- RbK4F5 (space group C2/m): r2SCAN+D4 cell volume per atom 19 Å3/atom
- InAl2BP4 (space group Pm): LDA computed width of the largest electronic gap close to EF 0.552 eV, computed occupied-unoccupied gap 0.552 eV
- C15 CaRh2, neutral calcium monovacancy, 24-atom simulation cell: PBEsol (remark: doubtful: the average over energy may be far from the value at the Fermi level itself, and can even change the other way) N(E) within ~0.4 eV of EF 1.252 states/eV per atom
- Cd4Pt4Si3Ge (space group Pm, no. 6): r2SCAN+rVV10 (remark: doubtful: it includes the strain energy of another functional's geometry) mixing energy relative to CdPtSi and CdPtGe in the Pnma structure -0.082 meV/atom
- TaIr (space group Pmma), Mg substituting for Ir (site 1 of 2), 1 in 12: r2SCAN a 13.82 angstrom, unit-cell parameter b 2.868 angstrom, c-axis length 4.834 angstrom, mean dopant–neighbour distance over the 12 closest atoms 2.849 angstrom, atomic volume change ΔΩ/Ω0 0.696 %
- Ga8PAs7 (space group Cm, no. 8), silicon-on-gallium substitution (site 2 of 8), substituted fraction x = 1/16: HSE06 computed width of the largest electronic gap close to EF 1.117 eV, computed occupied-unoccupied gap 0.000 eV
- Al2SiSe (space group I-42d): SevenNet-l3i5 (machine-learned potential) single-crystal elastic constant C44 23.61 GPa, Poisson's ratio (Hill) 0.343, isotropic aggregate VP 5.621 km s⁻¹, transverse elastic wave velocity in the polycrystal 2.749 km s⁻¹, Debye temperature derived from elastic moduli 318.2 K
- BaSrAl2 (space group Cmcm, no. 63): WC computed band gap 0.0 eV
- InGa3Al2As6 (space group P1, no. 1): r2SCAN computed width of the largest electronic gap close to EF 1.294 eV, computed occupied-unoccupied gap 1.294 eV
- BaZrO3 (space group R-3c, no. 167), tantalum-on-zirconium substitution, substituted fraction x = 1/6: r2SCAN a 5.921 angstrom, c-axis length 14.50 angstrom, mean dopant–neighbour distance over the 6 closest atoms 2.021 angstrom, atomic volume change ΔΩ/Ω0 -1.299 %
- Mo2C (space group R-3m, no. 166), (11-20)-oriented surface, 5.9 Å thick film: LDA N(E) within ~0.2 eV of EF 0.885 states/eV per atom
- La2IrGe3 (space group P6/mmm, no. 191), ruthenium-on-iridium substitution, substituted fraction x = 1/4: r2SCAN+D3(BJ)+SOC N(E) within ~0.4 eV of EF 0.443 states/eV per atom
- ScZrP2 (space group R-3m, no. 166), neutral scandium monovacancy, 52-atom simulation cell: r2SCAN N(E) within ~0.4 eV of EF 0.308 states/eV per atom
- Cd4S3Se (space group P-4m2, no. 115), neutral sulfur monovacancy (site 2 of 2), 32 atoms per supercell, pure elements as reference: r2SCAN E_f 3.1 eV
- TiMnO4 (space group P21/c, no. 14): r2SCAN largest local spin magnetic moment μ_spin 2.555 Bohr magnetons
- La2FeSnO6 (space group R-3): PBEsol (remark: not the ground state; without LO-TO splitting) maximum zone-center phonon frequency (no LO-TO splitting) 612 1/cm